{"compound": "Ge₂SbGaTe₅", "space_group": "P3m1", "method": "revPBE", "density of states N(E) averaged over approximately E_F ± 0.2 eV [states/eV per atom]": 0.279}